At the PET-OMat-S+D3(BJ) (machine-learned potential) level, MgCd3Hg2Zn2Te8 [C2] shows an E_form of -0.34 eV per atom.
According to HSE06, In3PAsSb [Imm2] has a calculated band gap of 0.44 eV.
According to PBEsol, a (110)-oriented chalcopyrite MgSnAs2 surface [I-42d] (film 6.5 angstroms in thickness) has a calculated lowest direct bandgap of 0.545 eV.
According to PBE+U, cubic sodium hexafluorocobaltate(III) [Fm-3m] (remark: doubtful) has a DOS near E_F (about ±0.4 eV) of 0.380 states/eV per atom and a DOS spin polarization near E_F of -100 %.